First-principles data

[optB88-vdW//rev-vdW-DF2] reaction Al(C2H5)(Cp)* → Al(Cp)* + C2H5* on Al/Ru-terminated RuAl(110) (remark: the same calculation in rev-vdW-DF2 missed its lab check; an adsorbate's ring lies on the surface, and has nearly left its metal): ETS − EIS, with the adsorbed reactant as initial state = 0.53 eV